DFT results

| compound | space group | theory | volume [Å³ per atom] |
|---|---|---|---|
| tungsten hydride (W4H3) | No. 220 | DFT (r2SCAN) | 10.1 |
| intermetallic TaReIr | No. 141 | DFT (r2SCAN) | 15.5 |
| tantalum tungsten oxide (Ta2WO7) | No. 14 | r2SCAN+rVV10 | 11.5 |
| cesium silver fluoride (CsAgF6) | No. 148 | DFT (r2SCAN) | 17.5 |
| rhodium niobium fluoride (RhNbF8) | No. 17 | r2SCAN+rVV10 | 12.3 |
| manganese vanadium oxide (MnV2O5) | No. 15 | r2SCAN+U | 12.4 |
| intermetallic V3Co2Pd2Cu | No. 123 | DFT-PBEsol | 12.3 |
| S5 Se5 W3 | No. 1 | r2SCAN+rVV10 | 21.9 |
| Se1 Si1 Te1 | No. 15 | r2SCAN+rVV10 | 29.8 |
| intermetallic NaZn2 | No. 227 | DFT (r2SCAN) | 18.1 |
| intermetallic PtGa | No. 198 | DFT (r2SCAN) | 14.9 |
| aluminum niobium molybdenum oxide (AlNbMoO7) | No. 2 | r2SCAN+rVV10 | 11.0 |